Calculated properties

Q: What does r²SCAN give for CdIn2GeN4 [I-42m]?
A: The lattice thermal conductivity along a at 300 K by the Boltzmann equation in r2SCAN is 37.29 W/(m K), the lattice thermal conductivity along b at 300 K by the Boltzmann equation in r2SCAN is 37.29 W/(m K), the lattice thermal conductivity along c at 300 K by the Boltzmann equation in r2SCAN is 33.24 W/(m K), the free path beyond which half of the heat is carried at 300 K by the Boltzmann equation in r2SCAN is 248.6 nm, the mean lattice thermal conductivity with one isotope of each element at 300 K by the Boltzmann equation in r2SCAN is 37.86 W/(m K) and the share of the heat-carrying phonons' scattering that is by four-phonon collisions at 300 K by the Boltzmann equation in r2SCAN is 5.4 %.